DFT results

## MgZnCl4 (space group C2/m)
PBE+D3(BJ) results
lowest optical phonon at the zone centre (negative if imaginary): 89.57 cm⁻¹
mean electronic relative permittivity: 3.214
long-wavelength refractive index (mean over directions): 1.793

## monoclinic Li2ZrO3 (space group C2/c)
mBJ results
mean electron mass: 0.99 electron masses

## Cs2TlBiCl6 (space group Fm-3m)
AM05 results
mean electron mass: 0.30 electron masses

## MgCd4ZnTe6 (space group Cm)
r²SCAN results
volume: 34 Å³ per atom

## Ti2CO (space group R-3m), (11-20)-plane biaxial strain: -1%
GGA-PBEsol results
lattice constant a: 2.988 Å
lattice constant c: 14.87 Å
density: 5.320 g/cm³
mean distance to the nearest neighbour: 2.093 Å
shortest distance from C to its first shell of neighbours: 2.066 Å
longest distance from C to its first shell of neighbours: 2.077 Å

## H12CrN4Cl2I (space group C2/m)
GGA-PBEsol results
volume: 13 Å³ per atom

## K2TaSbO6 (space group P4/mmm)
MACE-MPA-0 (machine-learned potential) results
shear modulus (Hill average): 109.7 GPa
Young's modulus (Hill average): 266.9 GPa
Poisson's ratio (Hill average): 0.216
longitudinal speed of sound in a polycrystal: 7.066 km/s
transverse speed of sound in a polycrystal: 4.253 km/s
elastic Debye temperature: 594.7 K

## GeSSe (space group P3m1)
PBE+D3(BJ) results
volume: 21 Å³ per atom

## WGeSiO6 (space group P2), (001) biaxial strain, ε∥ = +2%, ε⊥ = 0
LDA results
calculated band gap: 0.3 eV

## CdZn2S3 (space group P3m1)
GGA-PBEsol results
calculated band gap: 1.2 eV

## 3R-WS2 (space group R3m), at 0.5 GPa
GGA-PBE results
calculated band gap: 0.9 eV
observed: WS2 (3R, R3m) at ambient pressure: optical gap 2.07 eV

## HfTi3O8 (space group C222), +1.2% axial strain in the [010] direction
LDA results
mean electron mass: 0.64 electron masses